* Cu2MgSiSeS3 (Cm), electron transport: r2SCAN with spin–orbit coupling Seebeck coefficient at 300 K (doping 1e+18 per cm³) -322 μV/K, Seebeck coefficient at 300 K (doping 1e+19 per cm³) -143 μV/K, Seebeck coefficient at 300 K (doping 1e+20 per cm³) -42 μV/K, Seebeck coefficient at 300 K (doping 1e+21 per cm³) -56 μV/K